* Zn$_2$Sr [Fd$\bar{3}$m]: SCAN near-Fermi-level density of states (DOS, window half-width ≈ 0.2 eV) 0.624 states/eV per atom
* LaPdPb [P$\bar{6}$m2]: SCAN+rVV10 (remark: doubtful) near-Fermi-level density of states (DOS, window half-width ≈ 0.2 eV) 0.333 states/eV per atom, mean Fermi speed 6.094 10⁵ m/s
* TiFe2Zn [P4/mmm]: DFT-HSE06 (remark: doubtful) near-Fermi-level density of states (DOS, window half-width ≈ 0.2 eV) 0.384 states/eV per atom, spin polarisation in the vicinity of the Fermi level -35.53 %, max. atomic spin moment m$_s$ 2.722 μ_B
* YAgCuSn [F$\bar{4}$3m]: WC near-Fermi-level density of states (DOS, window half-width ≈ 0.2 eV) 0.321 states/eV per atom
* NiAgCu$_5$ [R3m], +2% equibiaxial strain in (0001): DFT-HSE06 near-Fermi-level density of states (DOS, window half-width ≈ 0.2 eV) 0.322 states/eV per atom, E$_{strain}$ 7.202 meV atom⁻¹, mean in-plane stress σ$_∥$ (positive = tensile) 3.936 GPa
* Y$_3$Pd$_2$Mg [P4/mmm], lattice fixed to that of Y$_3$Pd$_2$Al: SG4 near-Fermi-level density of states (DOS, window half-width ≈ 0.2 eV) 0.722 states/eV per atom
* Zn$_2$InSb$_2$ [I4/mmm]: vdW-DF-cx near-Fermi-level density of states (DOS, window half-width ≈ 0.2 eV) 0.348 states/eV per atom
* HfRh$_4$Ag$_2$Si [P4/mmm]: DFT-HSE06 near-Fermi-level density of states (DOS, window half-width ≈ 0.2 eV) 0.356 states/eV per atom, G$_H$ 50.42 GPa, modulus of elasticity (Hill average) 139.8 GPa, C$_{11}$ 269.3 GPa, C$_{12}$ 152.4 GPa, C$_{13}$ 186.4 GPa
* Ni$_2$AgCuAl$_6$ [P3m1], +4.5% [0001]/[11$\bar{2}$0] shear strain: TASK near-Fermi-level density of states (DOS, window half-width ≈ 0.2 eV) 0.172 states/eV per atom
* Nb$_2$MoSe$_2$Te$_4$ [P3m1]: DFT-r2SCAN near-Fermi-level density of states (DOS, window half-width ≈ 0.2 eV) 0.709 states/eV per atom
* Y$_2$AuZn [Fm$\bar{3}$m]: SCAN+rVV10 near-Fermi-level density of states (DOS, window half-width ≈ 0.2 eV) 0.575 states/eV per atom, mean Fermi speed 5.189 10⁵ m/s
* ordered Mg$_{0.5}$Zn$_{0.5}$S$_{0.5}$Se$_{0.5}$ [P2/m], under 3 GPa pressure: vdW-DF-cx near-Fermi-level density of states (DOS, window half-width ≈ 0.2 eV) 0.176 states/eV per atom
* USb [P6$_3$/mmc], wurtzite-type initial configuration: DFT-PBEsol near-Fermi-level density of states (DOS, window half-width ≈ 0.2 eV) 3.530 states/eV per atom, mean Fermi speed 0.584 10⁵ m/s, spin polarisation in the vicinity of the Fermi level 93.58 %, max. atomic spin moment m$_s$ 2.460 μ_B, energy relative to the rock-salt phase 508.4 meV atom⁻¹ [experiment: USb (rock-salt, Fm-3m): ordered moment = 2.82 μB (for U, neutron scattering)]
* Au$_4$Ga$_3$Bi$_3$ [P3m1], under biaxial strain of +1% in the (0001) plane, other dimensions fixed: DFT-PBEsol near-Fermi-level density of states (DOS, window half-width ≈ 0.2 eV) 0.394 states/eV per atom, E$_{strain}$ 2.512 meV atom⁻¹, mean in-plane stress σ$_∥$ (positive = tensile) 1.706 GPa
* Cu$_6$InSn [P$\bar{6}$m2], -0.75% equibiaxial strain in (0001): optPBE-vdW near-Fermi-level density of states (DOS, window half-width ≈ 0.2 eV) 0.309 states/eV per atom, E$_{strain}$ 0.895 meV atom⁻¹, mean in-plane stress σ$_∥$ (positive = tensile) -1.153 GPa
* ordered W$_{0.6}$Mo$_{0.4}$N [Cm], -1% equibiaxial strain in (001): DFT (LDA) near-Fermi-level density of states (DOS, window half-width ≈ 0.2 eV) 0.521 states/eV per atom
* ordered PbMg$_{0.5}$Zn$_{0.5}$Se$_2$ [Pmmm]: BLYP near-Fermi-level density of states (DOS, window half-width ≈ 0.2 eV) 0.156 states/eV per atom
* ZrIr$_6$Al [P4/mmm], uniaxial strain ε = +2% along [001]: BLYP near-Fermi-level density of states (DOS, window half-width ≈ 0.2 eV) 0.886 states/eV per atom
* Nb$_6$MoOs [Pmmm]: r2SCAN+rVV10 near-Fermi-level density of states (DOS, window half-width ≈ 0.2 eV) 0.631 states/eV per atom
* BiTiF$_6$ [R$\bar{3}$]: DFT (LDA) near-Fermi-level density of states (DOS, window half-width ≈ 0.2 eV) 0.888 states/eV per atom, spin polarisation in the vicinity of the Fermi level 99.96 %, max. atomic spin moment m$_s$ 0.840 μ_B
* HfZr2S3Te3 [Cm], at 1.5 GPa: r2SCAN+D3(BJ) near-Fermi-level density of states (DOS, window half-width ≈ 0.2 eV) 0.152 states/eV per atom
* Ga2B2N3As [P3m1]: OFR2 near-Fermi-level density of states (DOS, window half-width ≈ 0.2 eV) 0.222 states/eV per atom
* MnCo2Ge [Fm-3m], +2% biaxial strain in the (111) plane: DFT-PBEsol near-Fermi-level density of states (DOS, window half-width ≈ 0.2 eV) 0.333 states/eV per atom, mean Fermi speed 4.900 10⁵ m/s, spin polarisation in the vicinity of the Fermi level 95.92 %, max. atomic spin moment m$_s$ 3.010 μ_B, E$_{strain}$ 12.52 meV atom⁻¹, mean in-plane stress σ$_∥$ (positive = tensile) 8.558 GPa [experiment: unstrained MnCo2Ge (Fm-3m): ordered moment = 3.61 μB (for Mn, spin moment, neutron scattering)]
* Ge$_5$Si$_4$C [Imm2], +1.5% equibiaxial strain in (001): DFT-r2SCAN near-Fermi-level density of states (DOS, window half-width ≈ 0.2 eV) 0.034 states/eV per atom, E$_{strain}$ 4.496 meV atom⁻¹, mean in-plane stress σ$_∥$ (positive = tensile) 2.537 GPa